Computed values

r2SCAN-D4//ωB97X-D3(BJ) predicts that gaseous FeI(CO)3 (name: tricarbonyliodoiron) (remark: a ground state's spin is unsure) has an electronic energy of the quartet relative to the doublet of 0.40 eV. HSE06 on r2SCAN geometries predicts that a Ga atom (bonded to 4 O; 3.36 Å from the defect) at interstitial H (charge -1; as H on metal; nearest metals Zn at 1.5 Å, Zn at 1.9 Å, Zn at 2.3 Å, In at 2.7 Å and Zn at 3.3 Å) in amorphous mixed oxide of indium, gallium and zinc in the atomic proportions 2:1:2 (remark: such values missed their lab check; a learned potential made the glass; usually not the lowest form at this charge; includes a lasting rearrangement of the glass; the sign means little, as η is near 1) has a quadrupole coupling C_Q of ⁷¹Ga of -9.0 MHz. CCSD(T)//PBE0-D3(BJ) predicts that the gas-phase reaction PH2(vinyl) → PH3 + C2H2 (remark: not checked against measurements) has an activation enthalpy at 298 K (one step) of 323.9 kJ/mol. rev-vdW-DF2 predicts that (2,4-dimethylpentadienyl)(ethylcyclopentadienyl)ruthenium adsorbed on TiN(111), with a full layer of O in the places of the next N (adsorbed as the whole molecule, 1.08 per square nanometre) (remark: not checked against measurements; an idealized termination; a bond of the surface opens) has an adsorption energy (negative if bound) of -1.25 eV. DD-RSH-CAM predicts that a Cl dopant on a Sb site (Cl_Sb) in aluminum antimonide has a highest stable charge of 2 e. RPBE gives MeOH adsorbed on bare θ-TaN(0001), ending in Ta (coverage 1.12 per nm², intact) (remark: the surface is metastable, as it has a lower form; at best metastable, as a reacted form is lower in r2SCAN+rVV10) a shortest bond from adsorbate O to surface Ta of 2.29 Å. RPBE on rescaled r2SCAN geometries predicts that interstitial B in Cu (space group Fm-3m) (most stable site, B next to 6 Cu, B taken from B2H6 with release of H2) (remark: the same calculation in r2SCAN missed its lab check on heats of solution) has a solution energy (without zero-point energy) of 1.76 eV and a solution energy (with zero-point energy from r2SCAN) of 1.44 eV. r2SCAN+rVV10 gives the etch step *IrBr2 + *Br → IrBr3(g) (the Ir is an adatom, and takes Br from the terrace) on Ir(111) with 1.0 Br/nm² on the terrace (1.02 nm² surface cell) a zero-point correction to the activation barrier of -0.01 eV. ωB97M-V//ωB97X-D3(BJ) predicts that gaseous IrHF2 (name: difluorohydridoiridium) has a change in the cation's energy on relaxing from the neutral's geometry of -0.07 eV and a change in the anion's energy on relaxing from the neutral's geometry of -0.33 eV. HSE06 gives Ru at an interstitial site (Ru_i) in gallium nitride (total magnetization (μB): 1 for q = +1, 0 for q = 0, metastable minimum for q = 0) (remark: one charge is never the lowest (negative U); one charge would lose its carrier to a band; such energies were too low in their lab check) a vertical photoionization energy (electron release from charge 0) of 1.22 eV and a vertical emission energy if radiative (hole capture at charge 0) of 1.99 eV. ωB97M-V without VV10//ωB97X-D3(BJ) predicts that gaseous SiCl3(OH) (name: trichloro(hydroxy)silane) (remark: not checked against measurements) has a mean static electronic polarizability of 10.1 Å³. RPBE//rev-vdW-DF2 gives CH3Cl/C54-TiSi2(111) (Si-terminated) (remark: the same calculation in rev-vdW-DF2 missed its lab check) an adsorption energy (negative if bound) of 0.25 eV and a formation energy (against CH4(g), HCl(g) and H2(g)) of 1.19 eV. transition-state theory on optB88-vdW//r2SCAN+rVV10 predicts that MoCl5 adsorbed on a full inhibitor layer of ethanol (bound by EtOH + OH* → C2H5O* + H2O; 3.4 per nm²), less one molecule per cell, on amorphous SiO2 surface with an OH density of 4.1 nm⁻² (10 Pa gas pressure, 1.45 nm² cell) (remark: not checked against measurements; one patch of a glass that a learned potential made; the slab has a lower form; with estimated vibrations) has a log10 of the equilibrium fractional coverage by the intact molecule, ignoring reactions (400 °C) of -5.2. r2SCAN+rVV10 predicts that an orthorhombic (Pca2_1) Hf0.5Zr0.5O2(001) ferroelectric capacitor with Au(111) electrodes at zero bias (8 cation monolayers, chemically ordered, fcc Au epitaxially strained to the ferroelectric, atomically sharp interfaces, monodomain, P referenced to the Fm-3m fluorite phase, layers counted along P) (remark: not checked against measurements; an electrode reconstructed) has a mean cation Bader charge in cation plane 7 of 2.67 e and a mean cation Bader charge in cation plane 8 of 2.55 e. RPBE//r2SCAN+rVV10 predicts that the etch step *In + *OH + HF(g) → *In-F + H2O(g) (HF turning OH into H2O, with its F going to In; once the site has reacted with 1 HF) on amorphous InGaZnO4 with an unpassivated surface (1.16 nm² surface cell) (remark: not checked against measurements; one patch of a glass that a learned potential made) has an adsorption energy before reaction (negative if bound) of -0.17 eV, a reaction energy (from the separated reactants to the separated products) of -0.13 eV, a reaction energy (from the separated reactants to the adsorbed products, before desorption) of -0.09 eV and a desorption energy of the gaseous product of -0.03 eV. HSE06 on r2SCAN geometries gives a Ga atom (neighbours O at 1.88, 1.92, 1.93 and 1.96 Å; nearest metal Ga at 2.87 Å; 1.7 Å from the defect) at an O vacancy (charge +1; the missing O was bonded to 2 Ga and 1 Zn; nearest metals Ga at 1.7 Å, Ga at 1.7 Å, Zn at 2.6 Å, Ga at 3.3 Å and Zn at 3.5 Å) in amorphous mixed oxide of indium, gallium and zinc in the atomic proportions 1:3:2 (remark: a learned potential made the glass; this form is never the stable one in HSE06) a net s spin on the atom (in its PAW sphere) of 0.017 electrons, a net p spin on the atom (in its PAW sphere) of 0.022 electrons and a net d spin on the atom (in its PAW sphere) of 0.012 electrons. B2GP-PLYP-D3(BJ)//ωB97X-D3(BJ) predicts that dissociative electron capture by gaseous CHF2CF2CHF2 to give CHF2CFCHF2⁻ and atomic fluorine (parent molecule: 1,1,2,2,3,3-hexafluoropropane) (remark: not checked against measurements) has a thermochemical threshold energy at 0 K of 2.93 eV. LAK on r2SCAN geometries predicts that an O atom (bonded to 3 Ga; to 1 In and 2 Ga without the defect; 2.85 Å from the defect) at interstitial H (charge -1; as a hydroxyl; nearest metals Zn at 2.3 Å, Ga at 2.4 Å, Zn at 2.9 Å, In at 2.9 Å and Ga at 3.0 Å) in amorphous In-Ga-Zn oxide (In:Ga:Zn = 1:2:1) (remark: such values missed their lab check; a learned potential made the glass; metals trap two of the electrons, and in HSE06 such forms are almost never as stable as charge +1; includes a lasting rearrangement of the glass) has a quadrupole coupling C_Q of ¹⁷O of 5.10 MHz. ωB97M-V//ωB97X-D3(BJ) gives the gas-phase dissociation InF2I → InFI + F (remark: not checked against measurements) a bond dissociation energy at 0 K of 4.42 eV. HSE06 predicts that the H–H complex (H_i–H_i) in m-zirconia (charge +1, spin 1/2, about C1 symmetry, nucleus: Zr with 7 O at 2.13 to 2.25 Å and 1 H at 2.39 Å, with the most spin) (remark: hardly checked against measurements for such a metal; this charge is never the stable one; much of the isotropic part may be the PAW potential's error; the isotropic part is numerically unsure by about 3 MHz; the orbital term is left out, and may be large; the isotropic part lacks core polarization) has an isotropic ⁹¹Zr hyperfine coupling a of 63.0 MHz. ωB97M-V//PBE0-D3(BJ) predicts that the gas-phase reaction CH2CHCHCCH2 → CH2CCHCCH + H2 (remark: not checked against measurements) has a reaction enthalpy at 298 K of 188.7 kJ/mol. r2SCAN ΔSCF on r2SCAN+rVV10 geometries predicts that a Cl atom (bonded to 3 Rh of the surface) of adsorbed atomic Cl on clean Rh(111) surface (adsorbed at an areal density of 1.01/nm²) has a core-level Cl 2p3/2 binding energy (from the Fermi level, calibrated to one measured line) of 198.65 eV. r2SCAN on r2SCAN+rVV10 geometries predicts that a Cl atom (in Cl2OW; bonded to W; one of 2 alike) of reacted WOCl4 (split into Cl2OW (on Si) and 2 × Cl (on Si)) on bare Si(100), with buckled dimers (p(2×2)) (coverage 0.85 per nm²) (remark: other products may be lower) has a Bader charge of Cl (ground state) of -0.48 e. ωB97X-D3(BJ) gives gaseous HiPr-fmd⁺ (doublet, cation of: N,N'-diisopropylformamidine) a lowest Hirshfeld spin population on one CH3 group of 0.04, a highest Hirshfeld spin population on one CH3 group of 0.05, a lowest Hirshfeld spin population on one CH group of -0.02, a highest Hirshfeld spin population on one CH group of 0.04, a Hirshfeld spin population on the N atom that bears no H of 0.48 and a Hirshfeld spin population on the NH group of 0.35.